[PW91] TiZrC [R3m], (11-20) surface, t_film = 4.8 Å: mean density of states in a window of roughly ±0.2 eV centred on EF = 1.039 states/eV per atom
[PBE] ZrHfN2 [P-6m2], (11-20) surface, t_film = 9.4 Å: mean density of states in a window of roughly ±0.2 eV centred on EF = 0.512 states/eV per atom
[r2SCAN] TiSiGe [F222], (110) surface, t_film = 4.2 Å (remark: doubtful): mean density of states in a window of roughly ±0.2 eV centred on EF = 0.305 states/eV per atom
[PBEsol] trigonal barium disilicide [P-3m1]: mean density of states in a window of roughly ±0.2 eV centred on EF = 0.334 states/eV per atom